Computed values

H4LiN2Na (Fdd2) by DFT-PBEsol => highest phonon frequency at q = 0 for the cell used in the calculation 3386 cm⁻¹
Hf2O9SnSr3 (Cmmm) by MACE-MPA-0+D3(BJ) (machine-learned potential) => highest phonon frequency at q = 0 for the cell used in the calculation 808.6 cm⁻¹
AlB2-type TaB2 (P6/mmm) by PET-MAD-S 1.6 (machine-learned potential) => highest phonon frequency at q = 0 for the cell used in the calculation 830.9 cm⁻¹
zinc-blende SiGe (F-43m) by DFT (LDA) => highest phonon frequency at q = 0 for the cell used in the calculation 416.4 cm⁻¹
NbO5V (Pmc2_1) by MACE-MPA-0+D3(BJ) (machine-learned potential) (remark: doubtful: it relaxed to a cell whose proportions differ from the given one's by over 8%) => highest phonon frequency at q = 0 for the cell used in the calculation 929.4 cm⁻¹
AgPtGa8 (C222) by PET-OMat-S (machine-learned potential) => highest phonon frequency at q = 0 for the cell used in the calculation 188.2 cm⁻¹
CeHf3O8 (Pm-3m) by DFT-PBE => highest phonon frequency at q = 0 for the cell used in the calculation 664.8 cm⁻¹
CK2La2O12Si3 (Pm) by SevenNet-0 (machine-learned potential) => highest phonon frequency at q = 0 for the cell used in the calculation 1504 cm⁻¹
PbS2Sn (P4/mmm) by DFT-PBE => highest phonon frequency at q = 0 for the cell used in the calculation 130.4 cm⁻¹
AlN2Sc (P4/mmm) by DFT (LDA) => highest phonon frequency at q = 0 for the cell used in the calculation 654.1 cm⁻¹, mixing energy relative to ScN and AlN in the Fm-3m structure 189.0 meV/atom
NbS8Sb2Ta, atomically thin sheet by DFT-PBE => highest phonon frequency at q = 0 for the cell used in the calculation 335.1 cm⁻¹
Li2NbO6Ta (R3) by PET-OMat-S+D3(BJ) (machine-learned potential) => highest phonon frequency at q = 0 for the cell used in the calculation 880.8 cm⁻¹, mixing energy relative to LiTaO3 and LiNbO3 in the R3c structure 2.648 meV/atom
BaSr3Te4 (Pm-3m) by DFT-PBEsol => highest phonon frequency at q = 0 for the cell used in the calculation 130.5 cm⁻¹, mixing energy relative to BaTe and SrTe in the Fm-3m structure 18.47 meV/atom
HfIn2O7Si (Cm) by DFT-PBE => highest phonon frequency at q = 0 for the cell used in the calculation 996.4 cm⁻¹, mixing energy relative to In2Hf2O7 and In2Si2O7 in the C2/m structure 0.823 meV/atom
O6SrTe2 (Cmcm) by MACE-MPA-0 (machine-learned potential) => highest phonon frequency at q = 0 for the cell used in the calculation 771.9 cm⁻¹
Cl12Cs3Sn2Tl (P-4m2) by DFT-PBEsol => highest phonon frequency at q = 0 for the cell used in the calculation 302.3 cm⁻¹, mixing energy relative to Tl2SnCl6 and Cs2SnCl6 in the Fm-3m structure 3.215 meV/atom
Hg4SeTe3 (P-43m) by DFT-PBEsol => highest phonon frequency at q = 0 for the cell used in the calculation 150.0 cm⁻¹, mixing energy relative to HgTe and HgSe in the F-43m structure 8.095 meV/atom
MoO3 (P4/nmm) by DFT-PBEsol => highest phonon frequency at q = 0 for the cell used in the calculation 966.9 cm⁻¹
AlAs2Ga (P3m1) by SevenNet-l3i5+D3(BJ) (machine-learned potential) => highest phonon frequency at q = 0 for the cell used in the calculation 343.0 cm⁻¹
Ta2NbAlCN3 (Pmm2) by MACE-MPA-0 (machine-learned potential) => highest phonon frequency at q = 0 for the cell used in the calculation 550.6 cm⁻¹
luzonite-type AlAs4Ga3 by DFT-PBEsol => highest phonon frequency at q = 0 for the cell used in the calculation 355.2 cm⁻¹, mixing energy relative to GaAs and AlAs in the F-43m structure 3.286 meV/atom
CuF8Na4Pd (P-1) by DFT-r2SCAN => highest phonon frequency at q = 0 for the cell used in the calculation 542.6 cm⁻¹, maximum local spin moment 0.763 Bohr magnetons
GaIn4La3 (I4/mcm) by PET-OMAD-S (machine-learned potential) => highest phonon frequency at q = 0 for the cell used in the calculation 156.8 cm⁻¹
zinc blende germanium carbide by DFT (LDA) => highest phonon frequency at q = 0 for the cell used in the calculation 775.2 cm⁻¹, ΔE_mix vs. Fd-3m C and Fd-3m Ge 388.1 meV/atom
Al3GaN4 (Pm-3m) by DFT-PBEsol => highest phonon frequency at q = 0 for the cell used in the calculation 675.8 cm⁻¹, mixing energy relative to AlN and GaN in the Fm-3m structure 27.97 meV/atom
LiS3Te2Y3 (P-62m) by DFT-PBEsol => highest phonon frequency at q = 0 for the cell used in the calculation 449.8 cm⁻¹
AlIn2GaN4 (Cm) by GFN1-xTB (tight binding) => highest phonon frequency at q = 0 for the cell used in the calculation 486.7 cm⁻¹
CuNiSe2 (P3m1) by SevenNet-l3i5 (machine-learned potential) => highest phonon frequency at q = 0 for the cell used in the calculation 242.2 cm⁻¹
Al4AsSb3 (P-43m) by DFT-PBEsol => highest phonon frequency at q = 0 for the cell used in the calculation 348.8 cm⁻¹, Poisson's ratio (Voigt–Reuss–Hill average) 0.271, hardness (Vickers, empirical estimate) 4.697 GPa, longitudinal sound speed in the polycrystalline material 4.891 km s⁻¹, S-wave velocity of the polycrystalline material 2.742 km s⁻¹, Debye temperature derived from elastic moduli 301.0 K
BST50 (Fm-3m) by DFT-PBEsol => highest phonon frequency at q = 0 for the cell used in the calculation 780.6 cm⁻¹
GeHfO6Si (P2) by SevenNet-l3i5 (machine-learned potential) => highest phonon frequency at q = 0 for the cell used in the calculation 1055 cm⁻¹
rock salt yttrium monoselenide (Fm-3m) by PET-OMAD-S (machine-learned potential) => highest phonon frequency at q = 0 for the cell used in the calculation 209.5 cm⁻¹